Computed values

| Formula | Case | Method | Remark | Lowest-energy charge state over the entire Si0.75Ge0.25 bandgap [e] |
|---|---|---|---|---|
| O vacancy with added OH near the interface of SiO2 on Si0.75Ge0.25(001) strained to Si | d_int = 0.3 Å (in Si0.75Ge0.25, from interface #1) | r2SCAN | one site in one model; shallow levels aren't counted; a lower structure may be missing | 1 |